Computed values

Formula; Case; Theory; Remark; Result
*CH2C(CH)O → *CHC(CH)O + *H on the Al/Ru-terminated RuAl(110) facet; -; RPBE//rev-vdW-DF2; -; activation barrier from the adsorbed reactant 1.26 eV
the reaction AlI* → Al* + I* on Al/Co-terminated CoAl(110) precovered with 6.6 O per nm²; 0.91 nm² cell; rev-vdW-DF2; this method missed its lab check on clean surfaces' barriers; "activation barrier from the adsorbed reactant 0.78 eV; reverse activation barrier from the separately adsorbed products 0.46 eV"
Co(CH2CHCH2)(CO)3(a) → Co(CO)3(a) + CH2CHCH2(a) on the cobalt (0001) surface; -; RPBE//rev-vdW-DF2; "a ligand is bound by another atom than usual; it probably has a faster way to split"; activation barrier from the adsorbed reactant 0.20 eV
the reaction Ru(EtCp)2* → Ru(EtCp)* + (EtCp)* on Ru(0001) precovered with 7.5 CO per nm²; 1.59 nm² cell; rev-vdW-DF2; "this method missed its lab check on clean surfaces' barriers; DFT didn't follow the whole path"; activation barrier from the adsorbed reactant 1.24 eV
splitting of surface-bound SiI2CH3 into surface-bound SiICH3 and one iodine adatom on the molybdenum/silicon-terminated (110) face of tetragonal MoSi2; -; RPBE//rev-vdW-DF2; further bonds break past the saddle; activation barrier from the adsorbed reactant 0.12 eV
the reaction Ni(CH2CHCH2)2* → Ni(CH2CHCH2)* + CH2CHCH2* on Si-terminated NiSi2(111) precovered with 7.8 H per nm²; 1.15 nm² cell; optB88-vdW//rev-vdW-DF2; "the same calculation in rev-vdW-DF2 missed its lab check on clean surfaces' barriers; the layer rearranges into a higher form than its reference, and a lower one may exist"; activation barrier from the adsorbed reactant 0.37 eV
decomposition of adsorbed SiClI2 to adsorbed SiI2 and adsorbed Cl on silicon-terminated HfSi(210) (indexed with b < c < a); -; optB88-vdW//rev-vdW-DF2; "the same calculation in rev-vdW-DF2 missed its lab check; only an estimate, as no saddle converged"; activation barrier from the adsorbed reactant 0.17 eV
CH3CH(CH3)CH3* → CH3CH(CH2)CH3* + H* on η2-CuAl(001) (Al/Cu-terminated, axis convention b < c < a); -; r²SCAN+rVV10//rev-vdW-DF2; the same calculation in rev-vdW-DF2 missed its lab check; "activation barrier from the adsorbed reactant 1.44 eV; energy of the transition state relative to the gas-phase reactant 1.03 eV"
the reaction CH2NCH* → CHNCH* + H* on Pt(111); -; r²SCAN+rVV10//rev-vdW-DF2; the same calculation in rev-vdW-DF2 missed its lab check; activation barrier from the adsorbed reactant 0.81 eV
SiCl2I(ads) → SiCl2(ads) + I(ads) on NiSi(010) (Ni/Si termination, b < a < c); -; RPBE//rev-vdW-DF2; -; activation barrier from the adsorbed reactant 0.15 eV
NbF5* dissociation into NbF4* and F* on Si-terminated NbSi2(10-12) with 5.2 preadsorbed I atoms per nm²; 1.53 nm² cell; RPBE//rev-vdW-DF2; "the saddle is mainly another motion than the bond's breaking; the reactant is unbound in this method, so this means little"; activation barrier from the adsorbed reactant 0.16 eV
the reaction SiH2I2* → SiH2I* + I* on Si-terminated PtSi(011) (axes b < a < c) precovered with 15.8 Si per nm²; 1.58 nm² cell; optB88-vdW//rev-vdW-DF2; "the same calculation in rev-vdW-DF2 missed its lab check on clean surfaces' barriers; the search may have missed a lower arrangement of the layer"; "activation barrier from the adsorbed reactant 0.30 eV; energy of the transition state relative to the gas-phase reactant -0.43 eV"
decomposition of AlH(CH3)2* to AlH(CH3)* + CH3* on Al-terminated Al3Ta(110) with an overlayer of 17.2 Al atoms nm⁻²; 1.4 nm² cell; r²SCAN+rVV10//rev-vdW-DF2; "the same calculation in rev-vdW-DF2 missed its lab check on clean surfaces' barriers; the barrier may be too high, as the path starts above the reactants' lowest state"; "activation barrier from the adsorbed reactant 0.36 eV; energy of the transition state relative to the gas-phase reactant -0.89 eV; energy of the transition state less that on the clean surface, both relative to the gas 0.52 eV"
reaction Rh(MeCp)(chd)* → Rh(MeCp)* + chd* on Rh(111) precovered with 5.7 NH per nm²; 1.57 nm² cell, chd: 1,3-cyclohexadiene; optB88-vdW//rev-vdW-DF2; "the same calculation in rev-vdW-DF2 missed its lab check on clean surfaces' barriers; DFT didn't follow the whole path"; "activation barrier from the adsorbed reactant 1.37 eV; energy of the transition state relative to the gas-phase reactant 0.34 eV"
dissociation of adsorbed SiH4 into adsorbed SiH3 and H on CO-precovered Co/Si-terminated CoSi(100) (3.4 CO/nm²); 1.17 nm² cell; RPBE//rev-vdW-DF2; it may split as it lands; activation barrier from the adsorbed reactant 0.23 eV
the reaction CH3OH* → CH3* + OH* on Mo(110) precovered with 1.7 PhEt per nm²; 1.75 nm² cell, PhEt: ethylbenzene; RPBE//rev-vdW-DF2; "the search may have missed a lower arrangement of the layer; the reactant is unbound in this method, so this means little"; activation barrier from the adsorbed reactant 1.07 eV
the reaction Si2Cl6* → 2 SiCl3* on Si-terminated Mo3Si(110) precovered with 5.9 Br per nm²; 1.35 nm² cell; optB88-vdW//rev-vdW-DF2; "the same calculation in rev-vdW-DF2 missed its lab check on clean surfaces' barriers; the layer rearranges into a higher form than its reference, and a lower one may exist; a lower path may have been missed; further bonds break past the saddle"; "activation barrier from the adsorbed reactant 2.36 eV; energy of the transition state relative to the gas-phase reactant 1.77 eV"
Hf(HI)(NH)I2* dissociation into Hf(NH)I2* and HI* on the Hf/N-terminated HfN(100) surface; -; optB88-vdW//rev-vdW-DF2; "the same calculation in rev-vdW-DF2 missed its lab check; freeing the products takes more than this barrier; a reactant or product has no intact minimum"; activation barrier from the adsorbed reactant 0.18 eV
SiH3SiH2SiH2* dissociation into SiH3SiH2* and SiH2* on the Si/Ti-terminated Ti5Si3(0001) surface; -; r²SCAN+rVV10//rev-vdW-DF2; "the same calculation in rev-vdW-DF2 missed its lab check; run without spin, with rev-vdW-DF2's change with spin added; the program warned about an electronic state; an adsorbate has partly split; only an estimate, as no saddle converged"; activation barrier from the adsorbed reactant 0.79 eV
adsorbed Al(C2H5)3 splitting into adsorbed Al(C2H5)2 and adsorbed C2H5 on the Al-terminated (110) facet of Al3Ti, precovered with 2.9 N(CH3)2 nm⁻²; 1.4 nm² cell; rev-vdW-DF2; "this method missed its lab check on clean surfaces' barriers; it may split as it lands"; activation barrier from the adsorbed reactant 0.37 eV
reaction Ti(N(CH3)2)2Cl2* → Ti(N(CH3)2)2Cl* + Cl* on Si-terminated C54-TiSi2(111) precovered with 5.1 I per nm²; 1.36 nm² cell; RPBE//rev-vdW-DF2; "the barrier may be too high, as the path starts above the reactants' lowest state; the layer rearranges into a higher form than its reference, and a lower one may exist; the reactant is unbound in this method, so this means little"; activation barrier from the adsorbed reactant 0.74 eV
decomposition of CH3CH(CH3)OH* into CH3C(CH3)OH* and H* over Ir(111) with MeCp preadsorbed at 1.9 × 10¹⁴ cm⁻²; 1.61 nm² cell; RPBE//rev-vdW-DF2; the reactant is unbound in this method, so this means little; activation barrier from the adsorbed reactant 1.17 eV
SiH3Cl* → SiH2Cl* + H* on the Sc/Si-terminated ScSi(010) surface (lattice constants c < a < b); -; rev-vdW-DF2; "this method missed its lab check; a lower path, on which other bonds change too, may exist; it probably has a faster way to split; only an estimate, as no saddle converged"; "activation barrier from the adsorbed reactant 0.39 eV; energy of the transition state relative to the gas-phase reactant -0.85 eV"
ring ligand loss from adsorbed Ni(cyclo[CCHCHCHCH])(CH2CHCH2) to give Ni(CH2CHCH2)* and cyclo[CCHCHCHCH]* on the Al termination of NiAl(100); -; rev-vdW-DF2; "this method missed its lab check; an adsorbate's ring lies on the surface, and has nearly left its metal; the saddle has no imaginary mode on a rigid slab; close to its periodic image, so may depend on the cell's size"; activation barrier from the adsorbed reactant 0.58 eV
dissociation of adsorbed Al(C2H5)F2 into adsorbed AlF2 and C2H5 on the Al-terminated Ni2Al3(10-11) surface; -; r²SCAN+rVV10//rev-vdW-DF2; the same calculation in rev-vdW-DF2 missed its lab check; "activation barrier from the adsorbed reactant 0.57 eV; energy of the transition state relative to the gas-phase reactant -2.05 eV"
reaction Cu(hfac)(cod)* → Cu(CF3C(O)CC(CF3)O)(cod)* + H* on Al-terminated θ-CuAl2(001) precovered with 1.6 CH3CH(CH2)CH3 per nm²; 1.83 nm² cell, cod: 1,5-cyclooctadiene, hfac: hexafluoroacetylacetonate; r²SCAN+rVV10//rev-vdW-DF2; "the same calculation in rev-vdW-DF2 missed its lab check on clean surfaces' barriers; the surface itself rearranges; an adsorbed state may be short-lived; it may split as it lands; the layer has a lower arrangement that the search missed; the layer rearranges into a lower form than its reference"; activation barrier from the adsorbed reactant 2.38 eV
the reaction Co(tmeda)Cl* → Co(tmeda)* + Cl* on Co/Si-terminated CoSi2(110); tmeda: tetramethylethylenediamine; rev-vdW-DF2; "this method missed its lab check; only an estimate, as no saddle converged"; activation barrier from the adsorbed reactant 0.12 eV
elementary step SiH3SiH2* → SiH3* + SiH2* on Ru/Si-terminated RuSi(110) in the CsCl structure, precovered with 8.2 Si nm⁻²; 0.97 nm² cell; r²SCAN+rVV10//rev-vdW-DF2; "the same calculation in rev-vdW-DF2 missed its lab check on clean surfaces' barriers; the surface itself rearranges; an adsorbed state may be short-lived"; activation barrier from the adsorbed reactant 0.24 eV
AlHBr2* → AlBr2* + H* on D0₂₃-ZrAl3(110), Al-terminated; -; rev-vdW-DF2; this method missed its lab check; "activation barrier from the adsorbed reactant 0.31 eV; energy of the transition state relative to the gas-phase reactant -2.03 eV"
reaction Ir(PF3)* → Ir* + PF3* on Si-terminated IrSi(011) (axes b < a < c) precovered with 10.2 P per nm²; 1.57 nm² cell; RPBE//rev-vdW-DF2; the top lies below the separated reactants or products; "activation barrier from the adsorbed reactant 1.41 eV; energy of the transition state less that on the clean surface, both relative to the gas -0.84 eV"